Relaxed structures from a DFT study of these cases:
- tris(cyclopentadienyl)lanthanum adsorbed on a full inhibitor layer of butanethiol (bound by BuSH → C4H9S* + ½ H2; 5.6 per nm²) on bare TiN(100)
- the reaction [C4H9S]* + LaCp3 → C5H5* + [C4H9S]La(C5H5)2 (LaCp3 = tris(cyclopentadienyl)lanthanum) at a full inhibitor layer of butanethiol (bound by BuSH → C4H9S* + ½ H2; 5.6 per nm²) on bare TiN(100)
- the reaction LaCp3 → C15H14La* + H* (by C-H scission, on the surface's metal atoms; LaCp3 = tris(cyclopentadienyl)lanthanum) at a full inhibitor layer of butanethiol (bound by BuSH → C4H9S* + ½ H2; 5.6 per nm²) on bare TiN(100)
- the reaction LaCp3 → La(C5H5)2* + C5H5* (LaCp3 = tris(cyclopentadienyl)lanthanum) at a full inhibitor layer of butanethiol (bound by BuSH → C4H9S* + ½ H2; 5.6 per nm²) on bare TiN(100)
- tris(cyclopentadienyl)lanthanum adsorbed on a full inhibitor layer of butanethiol (bound by BuSH → C4H9S* + ½ H2; 5.6 per nm²), less one molecule per cell, on bare TiN(100)
- the reaction [C4H9S]* + LaCp3 → C5H5* + [C4H9S]La(C5H5)2 (LaCp3 = tris(cyclopentadienyl)lanthanum) at a full inhibitor layer of butanethiol (bound by BuSH → C4H9S* + ½ H2; 5.6 per nm²), less one molecule per cell, on bare TiN(100)
- the reaction LaCp3 → C15H14La* + H* (by C-H scission, on the surface's metal atoms; LaCp3 = tris(cyclopentadienyl)lanthanum) at a full inhibitor layer of butanethiol (bound by BuSH → C4H9S* + ½ H2; 5.6 per nm²), less one molecule per cell, on bare TiN(100)
- the reaction LaCp3 → La(C5H5)2* + C5H5* (LaCp3 = tris(cyclopentadienyl)lanthanum) at a full inhibitor layer of butanethiol (bound by BuSH → C4H9S* + ½ H2; 5.6 per nm²), less one molecule per cell, on bare TiN(100)

They can include metastable forms and reference structures, such as a clean host or a free molecule. Learned potentials proposed many of the starting structures, and made any amorphous part.

A slab (C51H96LaN80S9Ti80), relaxed in r2SCAN+rVV10 with the first 80 atoms held:
317
Lattice="13.3585 0 0 0 13.3585 0 0 0 32.5" pbc="T T F"
N 0 0 6
N 6.679 0 6
Ti 4.676 0.668 6
Ti 11.355 0.668 6
N 2.672 1.336 6
N 9.351 1.336 6
Ti 0.668 2.004 6
Ti 7.347 2.004 6
N 5.343 2.672 6
N 12.023 2.672 6
Ti 3.34 3.34 6
Ti 10.019 3.34 6
N 1.336 4.008 6
N 8.015 4.008 6
Ti 6.011 4.676 6
Ti 12.691 4.676 6
N 4.008 5.343 6
N 10.687 5.343 6
Ti 2.004 6.011 6
Ti 8.683 6.011 6
N 0 6.679 6
N 6.679 6.679 6
Ti 4.676 7.347 6
Ti 11.355 7.347 6
N 2.672 8.015 6
N 9.351 8.015 6
Ti 0.668 8.683 6
Ti 7.347 8.683 6
N 5.343 9.351 6
N 12.023 9.351 6
Ti 3.34 10.019 6
Ti 10.019 10.019 6
N 1.336 10.687 6
N 8.015 10.687 6
Ti 6.011 11.355 6
Ti 12.691 11.355 6
N 4.008 12.023 6
N 10.687 12.023 6
Ti 2.004 12.691 6
Ti 8.683 12.691 6
Ti 0 0 8.112
Ti 6.679 0 8.112
N 4.676 0.668 8.112
N 11.355 0.668 8.112
Ti 2.672 1.336 8.112
Ti 9.351 1.336 8.112
N 0.668 2.004 8.112
N 7.347 2.004 8.112
Ti 5.343 2.672 8.112
Ti 12.023 2.672 8.112
N 3.34 3.34 8.112
N 10.019 3.34 8.112
Ti 1.336 4.008 8.112
Ti 8.015 4.008 8.112
N 6.011 4.676 8.112
N 12.691 4.676 8.112
Ti 4.008 5.343 8.112
Ti 10.687 5.343 8.112
N 2.004 6.011 8.112
N 8.683 6.011 8.112
Ti 0 6.679 8.112
Ti 6.679 6.679 8.112
N 4.676 7.347 8.112
N 11.355 7.347 8.112
Ti 2.672 8.015 8.112
Ti 9.351 8.015 8.112
N 0.668 8.683 8.112
N 7.347 8.683 8.112
Ti 5.343 9.351 8.112
Ti 12.023 9.351 8.112
N 3.34 10.019 8.112
N 10.019 10.019 8.112
Ti 1.336 10.687 8.112
Ti 8.015 10.687 8.112
N 6.011 11.355 8.112
N 12.691 11.355 8.112
Ti 4.008 12.023 8.112
Ti 10.687 12.023 8.112
N 2.004 12.691 8.112
N 8.683 12.691 8.112
Ti 4.673 0.653 10.229
Ti 11.352 0.662 10.215
Ti 0.666 1.999 10.192
Ti 7.36 2.018 10.229
N 12.023 2.677 10.245
Ti 10.016 3.331 10.242
N 1.341 4.004 10.248
Ti 6.004 4.664 10.245
Ti 12.704 4.692 10.221
N 10.689 5.343 10.243
Ti 1.985 6.016 10.235
Ti 8.677 6.026 10.209
N 13.356 6.686 10.25
Ti 4.68 7.335 10.232
Ti 11.364 7.348 10.223
Ti 0.684 8.683 10.237
Ti 7.332 8.671 10.235
N 12.028 9.356 10.244
Ti 3.313 10.007 10.244
Ti 10.016 10.044 10.209
Ti 6.018 11.351 10.216
Ti 12.71 11.359 10.234
Ti 2.006 12.651 10.237
Ti 8.669 12.695 10.239
N 0.007 13.356 10.248
N 6.675 0.011 10.263
N 2.673 1.328 10.25
N 9.357 1.333 10.274
N 5.342 2.661 10.276
Ti 3.353 3.354 10.256
N 8.017 4.016 10.273
N 4 5.343 10.281
N 6.677 6.666 10.279
N 2.675 8.002 10.281
N 9.351 8.029 10.258
N 5.334 9.351 10.271
N 1.329 10.679 10.261
N 8.017 10.678 10.268
N 4.007 12.004 10.272
N 10.687 12.034 10.265
N 11.404 0.694 12.243
N 0.692 2 12.216
Ti 10.698 5.349 12.241
N 8.744 6.06 12.231
Ti 12.025 9.359 12.238
N 10.079 10.071 12.231
N 6.067 11.388 12.21
Ti 0.025 0.014 12.28
N 4.606 0.614 12.275
Ti 2.665 1.333 12.259
N 7.422 2.041 12.253
Ti 12.043 2.671 12.287
Ti 1.328 3.987 12.279
N 5.944 4.637 12.302
N 12.68 4.671 12.32
N 1.957 5.983 12.287
N 4.72 7.372 12.251
N 11.336 7.365 12.322
N 7.284 8.649 12.3
N 0.668 8.68 12.329
N 3.288 9.976 12.297
N 8.607 12.658 12.282
Ti 6.665 0.023 12.365
Ti 9.379 1.321 12.394
Ti 5.337 2.66 12.381
N 3.342 3.332 12.428
N 10.032 3.342 12.405
Ti 8.042 4.015 12.393
Ti 3.992 5.345 12.422
Ti 6.695 6.641 12.394
Ti 2.679 7.984 12.369
Ti 9.345 8.042 12.364
Ti 5.352 9.361 12.39
Ti 8.039 10.66 12.37
N 12.666 11.37 12.351
Ti 4.005 11.978 12.36
Ti 10.679 12.069 12.388
N 2.015 12.682 12.356
Ti 13.342 6.673 12.466
Ti 1.304 10.677 12.546
S 10.149 0.029 14.528
S 6.25 1.473 14.467
S 7.728 5.353 14.498
S 9.044 9.347 14.488
S 5.188 10.795 14.491
S 3.866 6.737 14.597
C 12.7 2.304 14.726
H 11.629 2.518 14.741
H 10.854 6.372 14.675
S 13.248 6.791 14.811
H 12.722 0.073 14.904
C 13.274 1.004 14.85
C 0.391 3.251 14.89
H 0.283 4.331 14.913
S 1.224 10.82 14.89
H 8 12.389 15.035
C 1.295 1.158 15.099
C 1.589 2.541 15.121
H 4.085 0.664 15.182
H 6.884 8.528 15.179
H 12.617 9.414 15.155
H 1.974 0.335 15.278
H 2.559 2.986 15.3
H 5.67 4.378 15.287
C 11.633 6.21 15.436
H 3.374 9.677 15.613
C 8.903 12.621 15.613
C 5.049 0.837 15.671
C 6.641 4.594 15.744
H 11.677 5.139 15.658
C 7.867 8.607 15.658
C 13.077 10.209 15.75
H 12.377 11.045 15.815
H 8.213 7.594 15.852
C 4.345 10.064 15.918
H 9.339 11.666 15.915
H 7.113 3.644 16.004
H 2.058 5.887 15.96
H 5.425 13.22 15.98
C 3.099 6.138 16.156
H 4.964 9.216 16.216
H 3.633 5.223 16.428
H 11.051 8.028 16.381
H 7.944 0.948 16.536
H 4.462 2.707 16.588
H 5.95 6.389 16.694
C 11.3 7.009 16.689
H 7.313 10.378 16.714
C 8.584 0.112 16.835
H 3.522 11.861 16.757
C 4.934 1.762 16.877
S 10.315 3.005 16.923
C 7.808 9.43 16.934
H 11.532 12.573 16.882
H 0.467 5.268 17.042
C 6.51 5.49 16.964
H 9.254 6.441 16.966
H 2.667 8.078 16.957
H 0.511 8.666 17.001
C 0.115 9.68 17.131
C 4.215 11.065 17.053
H 9.502 0.572 17.203
H 5.946 2.024 17.201
H 8.83 9.677 17.246
H 5.187 11.538 17.226
H 0.854 12.48 17.189
H 7.507 5.825 17.254
H 12.207 7.078 17.299
C 3.223 7.189 17.265
H 4.272 7.494 17.337
C 10.188 6.409 17.53
H 0.943 10.287 17.504
La 12.887 2.136 17.638
H 7.014 12.192 17.562
H 10.404 5.347 17.655
H 3.139 0.971 17.79
H 2.468 3.623 17.781
H 6.076 8.48 17.787
C 12.092 12.864 17.759
C 0.511 4.675 17.944
H 11.509 9.144 17.878
C 7.933 12.65 17.94
C 0.137 12.823 17.923
C 4.198 1.116 18.046
H 4.841 4.539 17.955
H 8.646 4.226 18.124
C 7.102 8.717 18.079
H 4.61 0.116 18.193
H 8.336 2.498 18.162
C 5.881 4.802 18.169
C 12.391 9.688 18.208
H 2.764 9.971 18.176
H 8.596 11.82 18.204
C 9.119 3.253 18.279
C 1.562 3.815 18.338
H 7.587 7.756 18.253
C 3.75 10.407 18.34
H 6.399 3.857 18.353
H 12.069 10.712 18.388
H 1.669 6.517 18.584
C 2.738 6.713 18.635
H 4.413 9.57 18.561
H 9.768 8.133 18.806
C 11.529 0.025 18.943
H 11.969 5.207 18.943
H 3.192 5.744 18.858
C 10.025 7.075 18.889
H 6.927 0.913 18.957
C 12.889 4.649 18.951
H 10.476 0.157 19.131
C 7.602 0.089 19.19
H 6.581 10.474 19.244
C 0.435 13.336 19.203
H 3.889 2.884 19.292
H 5.442 6.615 19.269
C 4.322 1.887 19.354
C 5.943 5.66 19.422
H 13.272 8.077 19.385
C 7.095 9.519 19.371
H 3.007 12.159 19.372
H 9.241 6.589 19.476
H 10.951 7.017 19.468
C 12.913 9.103 19.512
C 3.7 11.335 19.542
H 1.419 0.094 19.632
H 8.496 0.521 19.645
H 5.368 2.006 19.642
C 1.219 3.254 19.586
C 9.685 3.189 19.688
H 6.98 5.877 19.692
H 2.4 8.565 19.729
H 8.113 9.735 19.706
C 12.579 0.328 19.832
H 10.202 2.233 19.833
H 10.446 3.965 19.811
C 2.98 7.648 19.814
H 4.682 11.765 19.759
H 4.029 7.929 19.929
H 0.388 9.703 19.889
H 7.117 12.824 19.945
C 13.312 3.756 19.957
H 3.822 1.353 20.166
H 1.806 2.553 20.157
H 6.59 8.973 20.172
H 5.471 5.164 20.273
H 12.14 9.093 20.283
H 3.368 10.8 20.435
H 7.811 2.644 20.609
H 8.174 4.355 20.681
H 2.67 7.151 20.736
H 12.475 0.746 20.823
C 8.624 3.361 20.771
H 12.771 3.51 20.859
C 9.198 3.182 22.169
H 9.613 2.179 22.295
H 10.004 3.898 22.353
H 8.44 3.329 22.941

A slab (C37H77N80S8Ti80), relaxed in r2SCAN+rVV10 with the first 80 atoms held:
282
Lattice="13.3585 0 0 0 13.3585 0 0 0 32.5" pbc="T T F"
N 0 0 6
N 6.679 0 6
Ti 4.676 0.668 6
Ti 11.355 0.668 6
N 2.672 1.336 6
N 9.351 1.336 6
Ti 0.668 2.004 6
Ti 7.347 2.004 6
N 5.343 2.672 6
N 12.023 2.672 6
Ti 3.34 3.34 6
Ti 10.019 3.34 6
N 1.336 4.008 6
N 8.015 4.008 6
Ti 6.011 4.676 6
Ti 12.691 4.676 6
N 4.008 5.343 6
N 10.687 5.343 6
Ti 2.004 6.011 6
Ti 8.683 6.011 6
N 0 6.679 6
N 6.679 6.679 6
Ti 4.676 7.347 6
Ti 11.355 7.347 6
N 2.672 8.015 6
N 9.351 8.015 6
Ti 0.668 8.683 6
Ti 7.347 8.683 6
N 5.343 9.351 6
N 12.023 9.351 6
Ti 3.34 10.019 6
Ti 10.019 10.019 6
N 1.336 10.687 6
N 8.015 10.687 6
Ti 6.011 11.355 6
Ti 12.691 11.355 6
N 4.008 12.023 6
N 10.687 12.023 6
Ti 2.004 12.691 6
Ti 8.683 12.691 6
Ti 0 0 8.112
Ti 6.679 0 8.112
N 4.676 0.668 8.112
N 11.355 0.668 8.112
Ti 2.672 1.336 8.112
Ti 9.351 1.336 8.112
N 0.668 2.004 8.112
N 7.347 2.004 8.112
Ti 5.343 2.672 8.112
Ti 12.023 2.672 8.112
N 3.34 3.34 8.112
N 10.019 3.34 8.112
Ti 1.336 4.008 8.112
Ti 8.015 4.008 8.112
N 6.011 4.676 8.112
N 12.691 4.676 8.112
Ti 4.008 5.343 8.112
Ti 10.687 5.343 8.112
N 2.004 6.011 8.112
N 8.683 6.011 8.112
Ti 0 6.679 8.112
Ti 6.679 6.679 8.112
N 4.676 7.347 8.112
N 11.355 7.347 8.112
Ti 2.672 8.015 8.112
Ti 9.351 8.015 8.112
N 0.668 8.683 8.112
N 7.347 8.683 8.112
Ti 5.343 9.351 8.112
Ti 12.023 9.351 8.112
N 3.34 10.019 8.112
N 10.019 10.019 8.112
Ti 1.336 10.687 8.112
Ti 8.015 10.687 8.112
N 6.011 11.355 8.112
N 12.691 11.355 8.112
Ti 4.008 12.023 8.112
Ti 10.687 12.023 8.112
N 2.004 12.691 8.112
N 8.683 12.691 8.112
Ti 4.67 0.652 10.234
Ti 11.354 0.665 10.212
Ti 0.669 1.997 10.181
Ti 7.361 2.016 10.231
N 12.023 2.679 10.249
Ti 10.014 3.336 10.244
N 1.34 4.003 10.248
Ti 6.007 4.661 10.24
Ti 12.703 4.695 10.222
N 10.689 5.346 10.243
Ti 1.984 6.012 10.234
Ti 8.68 6.03 10.214
Ti 4.684 7.34 10.231
Ti 11.361 7.351 10.229
Ti 0.677 8.674 10.238
Ti 7.335 8.675 10.232
N 12.026 9.358 10.245
Ti 3.312 10.005 10.243
Ti 10.014 10.043 10.213
Ti 6.022 11.352 10.221
Ti 12.709 11.358 10.234
Ti 2.008 12.658 10.237
Ti 8.669 12.697 10.239
N 0.007 13.355 10.249
N 6.675 0.011 10.264
N 2.673 1.327 10.254
N 9.357 1.336 10.272
N 5.344 2.659 10.274
Ti 3.352 3.346 10.252
N 8.018 4.018 10.272
N 4.002 5.341 10.27
N 6.677 6.668 10.275
N 13.353 6.685 10.255
N 2.674 8 10.281
N 9.351 8.031 10.265
N 5.335 9.352 10.267
N 1.328 10.677 10.257
N 8.017 10.682 10.271
N 4.01 12.003 10.274
N 10.687 12.035 10.267
N 11.405 0.696 12.233
N 0.684 2.002 12.174
Ti 10.698 5.346 12.248
N 8.742 6.062 12.239
Ti 12.026 9.365 12.243
N 10.074 10.073 12.239
N 6.064 11.388 12.236
Ti 0.029 0.016 12.303
N 4.606 0.617 12.283
Ti 2.652 1.336 12.291
N 7.421 2.044 12.261
Ti 12.053 2.666 12.292
Ti 1.324 3.981 12.29
N 5.95 4.634 12.294
N 12.684 4.675 12.316
N 1.946 5.976 12.281
N 4.725 7.376 12.255
N 11.329 7.37 12.324
N 0.661 8.667 12.34
N 7.289 8.652 12.299
N 3.285 9.97 12.296
N 12.671 11.377 12.347
N 2.016 12.67 12.332
N 8.615 12.664 12.292
Ti 6.671 0.023 12.366
Ti 9.382 1.335 12.389
Ti 5.342 2.645 12.376
N 3.352 3.335 12.402
N 10.036 3.345 12.415
Ti 8.03 4.027 12.384
Ti 4.005 5.327 12.399
Ti 6.693 6.651 12.385
Ti 2.677 7.973 12.356
Ti 9.343 8.052 12.376
Ti 5.353 9.356 12.39
Ti 8.034 10.665 12.379
Ti 4.011 11.971 12.352
Ti 10.676 12.077 12.378
Ti 13.339 6.679 12.481
Ti 1.317 10.683 12.511
S 10.204 0.106 14.532
S 6.255 1.427 14.495
H 11.483 4.96 14.548
S 7.687 5.406 14.507
S 3.836 6.585 14.545
S 9.027 9.413 14.519
S 5.15 10.678 14.528
C 12.841 2.23 14.743
C 0.055 0.929 14.756
C 1.459 1.073 14.834
C 0.542 3.169 14.809
H 12.517 9.409 14.763
H 12.868 0.007 14.918
H 11.787 2.438 14.905
C 1.76 2.452 14.873
H 0.422 4.241 14.929
S 13.107 6.725 14.864
S 1.164 10.762 14.867
H 2.135 0.241 14.974
H 2.74 2.89 14.996
H 10.704 6.511 14.992
H 4.11 0.503 15.053
C 11.547 5.843 15.21
H 12.15 11.11 15.169
H 8.007 12.684 15.184
H 5.642 4.42 15.315
H 6.961 8.425 15.293
C 12.837 10.277 15.361
H 1.978 5.367 15.473
H 3.313 9.425 15.458
C 5.016 0.728 15.621
C 8.962 12.838 15.698
C 6.606 4.663 15.77
C 7.912 8.689 15.767
C 2.919 5.743 15.871
C 4.229 9.857 15.862
H 9.315 11.859 16.028
H 5.406 13.128 15.969
H 7.077 3.718 16.056
H 8.381 7.753 16.085
H 3.525 4.891 16.195
H 4.857 9.03 16.203
H 10.205 3.653 16.252
H 4.305 2.596 16.421
H 8.416 1.39 16.52
H 9.345 5.118 16.645
C 11.476 5.347 16.65
H 7.107 10.479 16.646
H 3.316 11.646 16.599
H 5.853 6.45 16.693
H 2.046 7.524 16.662
H 10.95 8.807 16.663
C 4.727 1.655 16.79
C 12.809 9.87 16.827
C 8.806 0.431 16.878
C 10.221 4.525 16.918
H 12.366 4.745 16.867
C 6.437 5.57 16.981
C 2.648 6.687 17.03
H 0.085 8.986 16.953
C 7.707 9.617 16.957
C 3.912 10.817 16.995
H 10.785 10.463 17.197
H 9.793 0.633 17.312
H 2.878 0.682 17.311
H 5.671 1.921 17.277
H 7.419 5.938 17.299
H 11.512 6.212 17.323
C 11.4 9.564 17.315
H 8.677 10.01 17.278
H 3.592 7.116 17.386
H 13.249 10.67 17.432
H 4.84 11.252 17.388
H 6.906 13 17.521
H 2.275 9.625 17.671
C 3.786 1.031 17.814
H 0.992 5.564 17.799
H 6.086 8.5 17.844
H 4.797 4.478 17.862
C 7.888 13.221 17.956
C 7.055 8.912 18.143
C 3.135 10.135 18.113
H 4.263 0.141 18.237
C 5.78 4.856 18.157
C 1.921 6.002 18.18
H 8.288 12.261 18.297
H 6.376 3.971 18.412
C 10.114 4.072 18.367
H 7.671 8.051 18.425
H 2.873 2.861 18.524
H 9.214 3.475 18.529
H 2.528 5.168 18.55
H 3.757 9.355 18.568
H 10.975 3.462 18.656
H 2.033 11.888 18.738
H 7.317 1.763 18.835
C 11.364 9.095 18.762
C 3.412 1.999 18.927
H 11.924 8.164 18.886
H 10.074 4.93 19.044
H 1.016 7.806 18.974
C 7.727 0.798 19.146
H 10.34 8.913 19.098
H 6.246 10.684 19.106
H 5.028 6.623 19.172
C 2.654 11.105 19.182
C 1.613 6.96 19.323
H 4.301 2.372 19.442
C 5.637 5.741 19.388
C 6.872 9.822 19.35
H 11.81 9.837 19.43
H 8.69 0.992 19.625
H 2.768 1.523 19.669
H 6.612 6.091 19.734
H 7.834 10.203 19.704
H 3.494 11.593 19.685
H 2.533 7.367 19.753
H 7.056 0.379 19.899
H 2.06 10.595 19.944
H 1.061 6.466 20.125
H 5.161 5.203 20.21
H 6.399 9.29 20.178

A molecule (C14H19LaS), relaxed in r2SCAN+rVV10:
35
C14H19LaS
C -0.471 0.316 3.607
C -1.791 0.148 2.868
C -1.601 0.008 1.36
C -2.905 -0.144 0.587
S -2.723 -0.338 -1.229
H 0.186 -0.541 3.439
H 0.057 1.21 3.266
H -0.623 0.412 4.682
H -2.442 1.005 3.062
H -2.321 -0.734 3.239
H -1.062 0.909 1.018
H -0.96 -0.876 1.193
H -3.532 0.731 0.772
H -3.442 -1.017 0.965
La 0.027 -0.128 -1.212
C 0.343 -2.923 -1.046
C 0.92 -2.555 -2.28
C 2.109 -1.834 -2.015
C 2.263 -1.751 -0.616
C 1.17 -2.421 -0.018
H -0.574 -3.479 -0.916
H 0.532 -2.805 -3.259
H 2.788 -1.433 -2.754
H 3.081 -1.277 -0.093
H 1.019 -2.562 1.044
C 2.107 1.772 -1.413
C 1.408 1.852 -2.637
C 0.138 2.424 -2.379
C 0.049 2.684 -0.999
C 1.264 2.273 -0.398
H 3.109 1.392 -1.278
H 1.791 1.564 -3.606
H -0.633 2.625 -3.11
H -0.799 3.124 -0.493
H 1.519 2.365 0.649
